crystal; space group; method; result
monoclinic Cs₂Cu₂PdBr₆; C2/m; r2SCAN+rVV10; "quadrupole coupling size (Cu) 47.7 MHz; highest NQR line (Cu) 24.0 MHz"
triclinic TlAg₂MoBr₈; P-1; r2SCAN+U+rVV10; "quadrupole coupling size (Mo) 2.78 MHz; highest NQR line (Mo) 0.830 MHz"
triclinic CsSbH₂Cl₈; P-1; r2SCAN+rVV10; "quadrupole coupling size (Sb) 39.5 MHz; highest NQR line (Sb) 10.5 MHz; field gradient Vzz (H) 2.26 ×10²¹ V/m²; field gradient's asymmetry (H) 0.01; quadrupole coupling size (H) 0.156 MHz; highest NQR line (H) 0.117 MHz"
tetragonal TaV₂Rh; P4₂/mmc; r2SCAN; "quadrupole coupling size (V) 2.57 MHz; highest NQR line (V) 0.544 MHz; field gradient Vzz (Rh) -2.63 ×10²¹ V/m²; field gradient's asymmetry (Rh) 0.09"
tetragonal SrMgRh; P4/nmm; r2SCAN; "quadrupole coupling size (Mg) 0.522 MHz; highest NQR line (Mg) 0.156 MHz; field gradient Vzz (Rh) -1.74 ×10²¹ V/m²; field gradient's asymmetry (Rh) 0.00"
MgCo2V2O8; Pm; r2SCAN+U; "quadrupole coupling size (Co) 93.2 MHz; highest NQR line (Co) 19.8 MHz"
Ba2CdO2I2; C2/m; r2SCAN+rVV10; "quadrupole coupling size (I) 107 MHz; highest NQR line (I) 28.6 MHz"
rhombohedral Ba₂SrPt₉; R-3m; r2SCAN; "quadrupole coupling size (Sr) 63.8 MHz; highest NQR line (Sr) 10.6 MHz"
rhombohedral MgCo₂SbO₆; R3; r2SCAN+U; "quadrupole coupling size (Sb) 37.4 MHz; highest NQR line (Sb) 11.2 MHz"
TiNb6Mn2; C2/m; r2SCAN; "quadrupole coupling size (Mn) 15.6 MHz; highest NQR line (Mn) 4.14 MHz"
monoclinic Sc₃Zr₂TiN₆; C2/m; r2SCAN; "quadrupole coupling size (Ti) 5.78 MHz; highest NQR line (Ti) 1.21 MHz"
K6SBr2Cl2; C2/m; r2SCAN+rVV10; "quadrupole coupling size (Br) 8.90 MHz; highest NQR line (Br) 4.89 MHz; field gradient Vzz (Cl) 0.76 ×10²¹ V/m²; field gradient's asymmetry (Cl) 0.13; quadrupole coupling size (Cl) 1.50 MHz; highest NQR line (Cl) 0.751 MHz"
trigonal BaBiPuO₆; P-31c; r2SCAN+U; "quadrupole coupling size (Bi) 7.68 MHz; highest NQR line (Bi) 1.28 MHz; field gradient Vzz (O) 4.59 ×10²¹ V/m²; field gradient's asymmetry (O) 0.66; quadrupole coupling size (O) 2.84 MHz; highest NQR line (O) 0.796 MHz"
tetragonal Mg₆ZnIn₂; P4₂/mnm; r2SCAN; "quadrupole coupling size (In) 56.5 MHz; highest NQR line (In) 9.41 MHz"
tetragonal Y₂ScZrO; P4/mmm; r2SCAN; "quadrupole coupling size (O) 0.542 MHz; highest NQR line (O) 0.163 MHz"
monoclinic Na₂MnHf₂Te₆; C2/m; r2SCAN+rVV10; "quadrupole coupling size (Mn) 6.80 MHz; highest NQR line (Mn) 1.94 MHz; field gradient Vzz (Hf) -4.55 ×10²¹ V/m²; field gradient's asymmetry (Hf) 0.30; quadrupole coupling size (Hf) 371 MHz; highest NQR line (Hf) 78.8 MHz"